{"compound": "fourth transition state in the aqueous cleavage of the Ge-O bond of Ge(OH)3-OGe(OH)3 (a cluster model of GeO2) by acid hydrolysis with H3O⁺", "system": "3 further explicit waters, etchant at 1 mol/L, associative path; at this point: Ge-O breaks", "method": "ωB97M-V/SMD//B3LYP-D4", "Ge-O Wiberg bond order (bond to the leaving group)": 0.19, "intrinsic atomic orbital partial charge on the central germanium atom [e]": 1.77, "IAO atomic charge on the departing O atom [e]": -0.82}
{"compound": "ScSi", "space_group": "Cmcm", "system": "Sc excess of 0.2 at.%", "method": "RPBE + transition-state theory with r²SCAN vibrations", "remark": "the same calculation in r2SCAN missed its lab check on diffusion in compounds; a lower path may exist", "activation energy for net-transport (non-tracer) diffusion of whole formula units along the c axis at 300 °C [eV]": 1.76, "log10[Df.u. (cm² s⁻¹)] for net mass transport, not tracer diffusion, at 100 °C, ∥ c": -27.3, "log10[Df.u. (cm² s⁻¹)] for net mass transport, not tracer diffusion, at 300 °C, ∥ c": -19.0, "log10[Df.u. (cm² s⁻¹)] for net mass transport, not tracer diffusion, at 400 °C, ∥ c": -16.7}
{"compound": "m-Hf0.5Zr0.5O2 (P21/c)", "system": "lattice-matched to the polar phase's (111) plane under +3% biaxial strain, own minimum-energy orientation, cation disorder from a single Hf16Zr16O64 SQS", "method": "r²SCAN+rVV10", "remark": "not checked against measurements", "mean strain-clamped static permittivity, electronic plus ionic": 20.0, "static ε^S33 in the film frame, long axis at ~55° and twofold axis at ~55° to the film normal, normal within the obtuse monoclinic angle": 20.2, "mean electronic dielectric constant": 4.86, "lowest principal static κ at fixed strain": 16.4, "intermediate principal static dielectric constant (strain-clamped)": 20.9, "largest principal static dielectric constant at fixed strain": 22.6}
{"compound": "bcc Mo(110) / 3 atomic planes of N-terminated rock-salt TiN(111) / hcp Ru(0001) junction", "system": "written from the bottom layer up, lattice-matched with 14:12:15 surface cells, strains up to 3.8%, close-packed rows misoriented by 0° at the lower interface and 19° at the upper", "method": "DFT-r2SCAN", "remark": "this method missed its lab check; an idealized interface", "work of adhesion (W_adh) of the TiN interlayer to the lower Mo [J/m²]": 5.44, "Wa of the upper Ru/TiN interface [J/m²]": 2.71}
{"compound": "CuPd", "space_group": "Pm-3m", "system": "γ-line for a rigid shift of 1/2[1-11] on the (110) plane", "method": "PBEsol on r²SCAN geometries", "remark": "not checked against measurements", "unstable stacking energy, atoms relaxed laterally as well as along the fault normal [mJ/m²]": 474}
{"compound": "hydroxylated w-ZnO(0001) with a bridging OH coverage of 5.6 nm⁻²", "system": "N atom (in C6H18N3Zr; bonded to 2 C and Zr) of the adsorbed product of the step O-H* + Zr(NMe2)4 → O-Zr(NMe2)3* + HNMe2, adsorption density 0.92 nm⁻²", "method": "HSE06 ΔSCF on r²SCAN+rVV10 geometries", "remark": "not checked against measurements; the slab has an unscreened polarization field; the product may have lower forms", "ΔEb(N 1s) vs. gas-phase Zr[N(CH3)2]4 (N bonded to 2 C and Zr) [eV]": -1.86}
{"compound": "H on O's site in a stack of amorphous HfO2 between TiN(001) electrodes with 5.2 more O per nm²", "system": "9.5 Å from the electrode's outer plane at interface 1, in the amorphous HfO2, at a site bonded to 4 Hf, 8.6×10¹³ per cm²", "method": "DFT-r2SCAN", "remark": "one site in one model", "q at EF of the electrode [e]": 1, "electron transfer to the electrode from the defect (QTAIM/Bader), number of electrons": 0.34, "atoms-in-molecules (AIM) net charge on the hydrogen atom [e]": -0.65, "d(H–Hf), shortest bond of the H atom [Å]": 2.11}
{"compound": "(11-20)-plane 180° domain wall of wz-BN", "system": "armchair inversion domain wall, biaxial strain of +2% normal to the polar axis", "method": "r²SCAN+rVV10", "mean B bond length inside a domain [Å]": 1.583, "average bond length of B at the domain wall [Å]": 1.576, "mean bond length about B atoms at the energy maximum along the wall-migration path [Å]": 1.572}
{"compound": "LaRh2Ge2", "space_group": "I4/mmm", "system": "r2SCAN structure", "method": "r²SCAN + SOC + Boltzmann transport with a constant mean free path", "remark": "the same calculation in r2SCAN missed its lab check; so anisotropic that a polycrystal's value can lie far from the mean", "nH(295 K) from the magnitude of the mean Hall coefficient [×10²² cm⁻³]": 11.2, "Hall mobility per nanometre of carrier mean free path (T = 295 K) [cm2/V·s]": 0.334}
{"compound": "adsorbate-free β-Si3N4(0001)", "system": "surface N atom (bonded to 2 Si, and to Hf of the adsorbate; 0.4 Å below the adsorbate-free surface's top heavy atom; one of 3 alike) beside the adsorbed product of the step HfCl3* → HfCl2* + Cl* (earlier: HfCl4 dissociates at its bond to Cl), adsorption density 0.67 nm⁻²", "method": "HSE06 ΔSCF on r²SCAN+rVV10 geometries", "remark": "its lab check passed, but had no case like this; the surface is metastable, as it has a lower form; the product may have lower forms", "N 1s core-electron binding energy (CEBE) from the adsorbate-free substrate's vacuum level on a scale anchored to one measured line [eV]": 401.89, "N 1s CLS relative to the substrate component [eV]": -0.76}
{"compound": "wurtzite GaN", "space_group": "P63mc", "system": "Mg–vacancy complex (MgGa–VN), charge +1, spin 1/2, about Cs symmetry, nucleus: Ga with 3 N at 1.89 to 1.90 Å, with the most spin, mean of 2 alike", "method": "DFT-HSE06", "remark": "this charge is never the stable one; the isotropic part lacks core polarization", "⁶⁹Ga A-tensor eigenvalue of least magnitude [MHz]": 60.4, "⁶⁹Ga A-tensor eigenvalue of intermediate magnitude [MHz]": 60.6, "principal value of A(⁶⁹Ga) with the greatest magnitude [MHz]": 156}
{"compound": "gas-phase dissociation LiMe → Li + CH3", "method": "r²SCAN-D4//ωB97X-D3(BJ)", "remark": "not checked against measurements", "0 K bond dissociation energy [eV]": 1.77}
{"compound": "gas-phase reaction ZrCl3(NHiPr) → ZrCl3(NH2) + propene", "method": "transition-state theory on r²SCAN-D4//PBE0-D3(BJ)", "remark": "not checked against measurements", "lg(k∞/s⁻¹) at T = 200 °C": -15.3, "lg(k∞/s⁻¹) at T = 300 °C": -10.1, "lg(k∞/s⁻¹) at T = 400 °C": -6.5}
{"compound": "hydroxylated (101) surface of α-cristobalite SiO2, 4.9 OH nm⁻², all single silanols", "system": "reaction O-TaCl4* + Si2H6 → O-TaHCl3* + SiH2(SiH3)Cl (ligand swap with a co-reactant; following O-H* + TaCl5 → O-TaCl4* + HCl; the grafted Ta is bonded to one O and one OH of the surface), A = 1.63 nm² per surface cell", "method": "HSE06-D3(BJ)//r²SCAN+rVV10", "remark": "not checked against measurements", "adsorption energy prior to reaction, negative for binding [eV]": -0.61, "reaction energy after desorption of the gaseous product, relative to the separated reactants [eV]": 0.51, "E_rxn at the most stable site found (separated products vs. separated reactants) [eV]": 0.41, "energy of the adsorbed products relative to the separated reactants, before desorption [eV]": 0.02, "ΔE_des of the gaseous product [eV]": 0.49}
{"compound": "In-Ga-Zn oxide (amorphous, 4:2:3 metal atomic ratio)", "system": "In atom (neighbours O at 2.10, 2.11, 2.13, 2.15 and 2.26 Å; nearest metal Ga at 3.10 Å; 2.26 Å from the defect) at an O vacancy (charge +2; the missing O was bonded to 4 In; nearest metals In at 2.3 Å, In at 2.3 Å, In at 2.6 Å, In at 2.6 Å and In at 3.3 Å)", "method": "LAK ΔSCF on r²SCAN geometries", "remark": "not checked against measurements; a learned potential made the glass; without the cell's charged background, about 0.2 eV higher per unit of positive charge", "core-electron binding energy shift ΔCEBE of In 3d from the In mean in the defect-free film [eV]": 0.40}
{"compound": "the gas-phase reaction SeClBr → SeCl + Br", "method": "r²SCAN-D4//PBE0-D3(BJ)", "bond-breaking enthalpy at 298 K [kJ/mol]": 205.3}
{"compound": "atomic oxygen adsorbed on the Mo(110) surface at a cyclopentadienyl precoverage of 1.7 nm⁻²", "system": "in-plane cell area 1.75 nm²", "method": "RPBE//rev-vdW-DF2", "remark": "the same calculation in rev-vdW-DF2 missed its lab check on clean surfaces", "ΔEf [H2O(g)/H2(g) reference] [eV]": -1.29}
{"compound": "In-Ga-Zn oxide (amorphous, 1:1:2 metal atomic ratio)", "system": "Ga atom (bonded to 4 O and 1 H; to 5 O without the defect; 1.82 Å from the defect) at an O vacancy holding one H (charge +1; as H on metal; the missing O was bonded to 2 Ga and 1 Zn; nearest metals Ga at 1.7 Å, Ga at 1.9 Å, Zn at 2.0 Å, In at 3.2 Å and Zn at 3.4 Å)", "method": "DFT-r2SCAN", "remark": "such values missed their lab check; a learned potential made the glass", "⁷¹Ga quadrupolar coupling constant C_Q [MHz]": 40.6, "quadrupolar asymmetry parameter ηQ": 0.15}
{"compound": "anatase (TiO2)", "system": "F–Mg complex (FO–MgTi), charge -1, atom: Ti with 5 O at 1.83 to 2.03 Å and 1 F at 2.07 Å, 2.1 Å from the defect", "method": "r²SCAN ΔSCF", "remark": "such values missed their lab check, which had only other elements", "ΔBE(Ti 2p) vs. defect-free bulk [eV]": -0.12, "initial-state term of ΔEB(Ti 2p) (defective minus perfect crystal) [eV]": -0.22, "final-state contribution to the Ti 2p core-level shift relative to the perfect crystal [eV]": 0.10}
{"compound": "SiBrCl3 on Si-terminated TiSi(210) (b < c < a setting)", "method": "optB88-vdW//rev-vdW-DF2", "remark": "the same calculation in rev-vdW-DF2 missed its lab check", "surface binding energy of the adsorbate, Eb (negative if bound) [eV]": -0.76, "formation energy ΔEf with respect to gaseous HCl, SiH4, HBr and H2 [eV]": -3.97}
{"compound": "clean Cu2O(111) surface", "system": "ordered monolayer of the thiol C6H5F9S (R-SH → RS* + H*, R = 1H,1H,2H,2H-perfluorohexyl, H* on a surface anion)", "method": "rev-vdW-DF2", "remark": "not checked against measurements; a non-stoichiometric surface may be more stable; a small difference, which magnifies errors; at one density or more, includes a rearrangement of the surface", "incremental reaction energy per added molecule (1.61 → 2.15 nm⁻², negative if exothermic) [eV]": -2.3, "incremental reaction energy per added molecule (2.15 → 3.23 nm⁻², negative if exothermic) [eV]": -1.6}
{"compound": "reaction Ir(Me-amd)(CO)2* → Ir(CH3NC(CH2)NCH3)(CO)2* + H* on Si-terminated IrSi(011) (axes b < a < c)", "system": "Me-amd: N,N'-dimethylacetamidinate", "method": "RPBE//rev-vdW-DF2", "remark": "this method puts whole depositions too far uphill", "reaction energy with each species adsorbed separately [eV]": 0.31}
{"compound": "zinc-blende GaAs", "space_group": "F-43m", "system": "As self-interstitial (As_i), charge 0, spin 1/2, about Cs symmetry, nucleus: As with 3 Ga at 2.35 to 2.73 Å and 1 As at 2.38 Å, part of the defect and with the most spin", "method": "DFT-HSE06", "eQV_zz/h at the ⁷⁵As nucleus [MHz]": -157, "electric field gradient asymmetry parameter": 0.12, "Voronoi spin population of the atom [electrons]": 0.402, "PAW-sphere s spin population of the atom [electrons]": 0.002, "PAW-sphere p spin population of the atom [electrons]": 0.209, "Nd↑ − Nd↓ in the atom's PAW sphere [electrons]": 0.001}
{"compound": "low-density amorphous structure of InGaZnO4 at 5.53 grams per cubic centimetre", "system": "Ga atom (bonded to 4 O; 3.81 Å from the defect) at an O vacancy (charge 0; the missing O was bonded to 1 In, 1 Ga and 1 Zn; nearest metals Zn at 1.4 Å, Ga at 1.7 Å, In at 1.9 Å, Zn at 2.8 Å and Zn at 3.4 Å)", "method": "DFT-r2SCAN", "remark": "such values missed their lab check; a learned potential made the glass", "⁷¹Ga quadrupolar coupling constant C_Q [MHz]": 19.3, "quadrupolar asymmetry parameter ηQ": 0.50}
{"compound": "reaction Ti(cyclo[CCHCHCHCH])Cl3* → TiCl3* + cyclo[CCHCHCHCH]* on Al-terminated γ-TiAl(110)", "method": "RPBE//rev-vdW-DF2", "remark": "this method puts whole depositions too far uphill; may include the slab's own magnetism", "reaction energy with each species adsorbed separately [eV]": 0.57}
{"compound": "In-Ga-Zn oxide (amorphous, 2:1:2 metal atomic ratio)", "system": "O atom (bonded to 2 Ga and 2 Zn; 2.47 Å from the defect) at interstitial H (charge +1; as a hydroxyl; nearest metals Ga at 2.3 Å, Zn at 2.5 Å, In at 2.5 Å, Ga at 2.6 Å and Zn at 2.9 Å)", "method": "DFT-r2SCAN", "remark": "not checked against measurements; a learned potential made the glass; without the cell's charged background, about 0.2 eV higher per unit of positive charge; with the core hole its sign may differ", "ΔEB(O 1s, initial state) with respect to the pristine-film O average [eV]": 0.17, "O 1s BE shift (initial state only, same atom, defective minus pristine) [eV]": 0.01}
{"compound": "gas-phase electron-impact dissociative ionization e + BClI → BCl⁺ + I + 2e", "method": "ωB97M-V//ωB97X-D3(BJ)", "remark": "not checked against measurements", "thermochemical threshold Eth(0 K) [eV]": 11.63}
{"compound": "a 4-atom Ti cluster on Al(111)", "system": "lowest form found, unreacted with the surface", "method": "DFT-PBEsol", "remark": "the same calculation in r2SCAN+rVV10 missed its lab check", "cluster binding energy per atom vs. separated adatoms on the surface (positive = bound) [eV]": 1.07, "energy to remove one atom from the cluster as an isolated adatom [eV]": 1.17, "E_form per atom (vs. bulk metal) [eV]": 1.05, "cohesive energy per atom of the adsorbed cluster, including its bonding to the surface, vs. free atoms (positive = bound) [eV]": 4.78, "fragmentation energy, N → 2 + 2 atoms, both fragments adsorbed [eV]": 1.48}
{"compound": "the reaction Al(CH3)2Cl* → Al(CH3)2* + Cl* on Al-terminated Al3Ta(110)", "method": "optB88-vdW//rev-vdW-DF2", "remark": "this method puts whole depositions too far uphill", "reaction energy with each species adsorbed separately [eV]": 0.41}
{"compound": "gas-phase reaction Co(SiCl3)(CO)4 → Co(CO)4 + SiCl3", "method": "r²SCAN-D4//PBE0-D3(BJ)", "remark": "not checked against measurements", "bond-breaking enthalpy at 298 K [kJ/mol]": 248.1}
{"compound": "Al(CH3)2I on the (111) surface of copper", "method": "rev-vdW-DF2", "ΔZPE of adsorption [eV]": 0, "adsorbate net charge from Bader charge analysis [e]": 0.18, "ΔΦ (after minus before adsorption) at one adsorbate per 0.9 nm² [eV]": -0.25, "wavenumber of the stiffest harmonic adsorbate mode [cm⁻¹]": 3005}
{"compound": "monoclinic (P21/c) Hf0.5Zr0.5O2 where La and Ce occupy 6.25% and 3.12% of the cation sites and compensating vacancies occupy 1.56% of the O sites", "system": "fully relaxed, single Zr15Hf14La2CeO63 SQS", "method": "r²SCAN+rVV10", "mean strain-clamped static permittivity, electronic plus ionic": 20.1, "lowest principal static κ at fixed strain": 16.9, "intermediate principal static dielectric constant (strain-clamped)": 21.1, "largest principal static dielectric constant at fixed strain": 22.2}